First-principles data

When Fe5Ni3 (C222) is calculated with PBEsol, the D(E) averaged from about 0.2 eV below to about 0.2 eV above EF is 0.911 states/eV per atom, the DOS spin polarization near EF is -43.20 % and the largest on-site spin moment is 2.545 μB.
When the barium aluminum zirconium oxide BaAl₂ZrO₆ (R32) is calculated with PBEsol, the formation energy from the elements is -2.98 eV/atom.
When MgAu₃ intermetallic (P6₃/mmc) is calculated with r²SCAN+SOC (remark: doubtful), the density of states at the Fermi level is 0.264 states/eV per atom.
We ran LDA on the calcium zinc oxide CaZn₃O₄ (Amm2) (remark: doubtful) and found that its hole effective mass (harmonic mean over directions) is 0.770 m_e.
We ran PBEsol on In4P3As (Amm2) and found that its atomic volume is 26.1 Å3/atom.
We ran HSE06 on AgScPBr (R3m) and found that its computed bandgap energy is 2.30 eV.
When Ta₆Cr₇ intermetallic (R-3m) is calculated with PBE (remark: without LO-TO splitting), the top zone-centre optical mode is 347 1/cm.
We ran PBEsol on the strontium calcium hafnium oxide SrCaHf₂O₆ (Fm-3m) and found that its formation energy from the elements is -3.41 eV/atom.
We ran PBEsol on the strontium magnesium selenide SrMgSe₂ (R-3m) (+0.75% (0001) biaxial strain) and found that its min. optical phonon freq. at Γ (imag. as negative) is 114.6 1/cm.
When LaPtSn intermetallic (F-43m) is calculated with LDA, the D(E) averaged from about 0.2 eV below to about 0.2 eV above EF is 1.865 states/eV per atom and the avg. Fermi velocity vF is 1.693 10⁵ m/s.
We ran PBEsol on TaWN2 (Pmm2) (-0.5% biaxial strain in the (010) plane) and found that its longest center-to-vertex distance in the W coordination polyhedron is 2.187 Å and its out-of-plane strain ε⊥ for the (010) orientation is 0.314 %.
We ran LDA on AuGaF4 (Cmmm) (on the lattice of AuAlF4) and found that its computed bandgap energy is 0.21 eV.